bare W(110), reaction [S]* + HfCp(NMe2)3 → NMe2* + [S]Hf(C5H5)(NMe2)2* (HfCp(NMe2)3 = (cyclopentadienyl)tris(dimethylamido)hafnium) at a full inhibitor layer of benzenethiol (bound by PhSH → C6H5* + S* + ½ H2; 2.0 per nm²), 1.48 nm² cell, gas at 10 Pa by transition-state theory on optB88-vdW//r2SCAN+rVV10 (remark: not checked against measurements; from a constrained structure, not a true saddle; the product can fall back, so it assumes a further step that takes 1 s; with estimated vibrations) -> log10 of the net rate per site in s⁻¹ at 150 °C, ignoring competing reactions -19.5, log10 of the net rate per site in s⁻¹ at 250 °C, ignoring competing reactions -17.2, log10 of the net rate per site in s⁻¹ at 350 °C, ignoring competing reactions -16.7
amorphous Si3N4 with 4.3 NH2 and 4.3 NH per nm², reaction N-H* + Ru(EtCp)2 → N-Ru(EtCp)* + EtCpH (Ru(EtCp)2 = bis(ethylcyclopentadienyl)ruthenium) at a full inhibitor layer of benzoic acid (bound by PhCOOH + NH2* → C7H5O2* + NH3; 4.3 per nm²), 1.16 nm² cell, gas at 10 Pa by transition-state theory on optB88-vdW//r2SCAN+rVV10 (remark: not checked against measurements; from a constrained structure, not a true saddle; its edge-sharing tetrahedra may be unusually reactive; one patch of a glass that a learned potential made; the final products' energy is unknown; the slab has a lower form; with estimated vibrations) -> log10 of the net rate per site in s⁻¹ at 150 °C, ignoring competing reactions -109.2, log10 of the net rate per site in s⁻¹ at 250 °C, ignoring competing reactions -88.6, log10 of the net rate per site in s⁻¹ at 350 °C, ignoring competing reactions -74.6
amorphous SiO2 film surface with an areal OH density of 4.1/nm², reaction O-[C4H12NSi]* + Ru(dmpd)2 → O-Ru(dmpd)* + [C4H12NSi]dmpd (Ru(dmpd)2 = bis(2,4-dimethylpentadienyl)ruthenium) at a full inhibitor layer of bis(dimethylamino)dimethylsilane (bound by SiMe2(NMe2)2 + H* → SiC4H12N* + C2H7N; 2.1 per nm²), at a gas pressure of 10 Pa, in a 1.45 nm² simulation cell by transition-state theory on rev-vdW-DF2//r2SCAN+rVV10 (remark: not checked against measurements; a higher saddle may lie on the way; a spectator ligand has slipped on or left its metal; one patch of a glass that a learned potential made; the slab has a lower form; with estimated vibrations) -> log10 of the net rate per site in s⁻¹ at 150 °C, ignoring competing reactions -48.6, log10 of the net rate per site in s⁻¹ at 250 °C, ignoring competing reactions -39.6, log10 of the net rate per site in s⁻¹ at 350 °C, ignoring competing reactions -33.5
amorphous Al2O3 film surface with an areal OH density of 7.2/nm², reaction OH* + BuCCH → C6H9* + H2O (BuCCH = 1-hexyne), at a gas pressure of 10 Pa, in a 1.11 nm² simulation cell by transition-state theory on ωB97M-V//r2SCAN+rVV10 (remark: r2SCAN+rVV10 missed its lab check on sticking probabilities; includes a surface proton's move; one patch of a glass that a learned potential made; the slab has a lower form) -> log10 of the net rate per site in s⁻¹ at 150 °C, ignoring competing reactions -11.9, log10 of the net rate per site in s⁻¹ at 250 °C, ignoring competing reactions -9.3, log10 of the net rate per site in s⁻¹ at 350 °C, ignoring competing reactions -7.5, log10 of the net rate per site in s⁻¹ at 450 °C, ignoring competing reactions -6.2
bare Ru(0001), reaction Ru(EtCp)2 → C14H17Ru* + H* (by C-H scission; Ru(EtCp)2 = bis(ethylcyclopentadienyl)ruthenium) at a full inhibitor layer of butanoic acid (bound by nPrCOOH → C4H7O2* + ½ H2; 6.3 per nm²), less one molecule per cell,, 1.57 nm² cell, gas at 10 Pa by transition-state theory on rev-vdW-DF2//r2SCAN+rVV10 (remark: not checked against measurements; an unconfirmed saddle; assumes that the H is carried off; the inhibitors move aside, over an unknown barrier; with estimated vibrations) -> log10 of the net rate per site in s⁻¹ at 150 °C, ignoring competing reactions -22.7, log10 of the net rate per site in s⁻¹ at 250 °C, ignoring competing reactions -18.7, log10 of the net rate per site in s⁻¹ at 350 °C, ignoring competing reactions -15.9
amorphous HfO2 with 6.7 OH per nm², reaction O-[C6H15Si]* + HfCp(NMe2)3 → O-Hf(C5H5)(NMe2)2* + [C6H15Si]NMe2 (HfCp(NMe2)3 = (cyclopentadienyl)tris(dimethylamido)hafnium) at a full inhibitor layer of butyl(dimethylamino)dimethylsilane (bound by SiMe2(nBu)(NMe2) + H* → SiC6H15* + C2H7N; 2.5 per nm²), 1.19 nm² cell, gas at 10 Pa by transition-state theory on ωB97M-V//r2SCAN+rVV10 (remark: not checked against measurements; from a constrained structure, not a true saddle; one patch of a glass that a learned potential made; the final products' energy is unknown; with estimated vibrations) -> log10 of the net rate per site in s⁻¹ at 150 °C, ignoring competing reactions -46.4, log10 of the net rate per site in s⁻¹ at 250 °C, ignoring competing reactions -38.9, log10 of the net rate per site in s⁻¹ at 350 °C, ignoring competing reactions -33.8
clean (111) surface of copper, reaction HfCp(NMe2)3 → C11H22HfN3* + H* (by C-H scission; HfCp(NMe2)3 = (cyclopentadienyl)tris(dimethylamido)hafnium) at a full inhibitor layer of CF3COOH (bound by CF3COOH → C2O2F3* + ½ H2; 6.1 per nm²), at a gas pressure of 10 Pa, in a 1.48 nm² simulation cell by transition-state theory on rev-vdW-DF2//r2SCAN+rVV10 (remark: not checked against measurements; a higher saddle may lie on the way; a surface atom is drawn up, over an unknown barrier; an unconfirmed saddle; assumes that the H is carried off; the adsorbed precursor is ionized, so this holds only at about one per cell; the inhibitors move aside, over an unknown barrier; with estimated vibrations) -> log10 of the net rate per site in s⁻¹ at 150 °C, ignoring competing reactions -22.1, log10 of the net rate per site in s⁻¹ at 250 °C, ignoring competing reactions -18.4, log10 of the net rate per site in s⁻¹ at 350 °C, ignoring competing reactions -15.8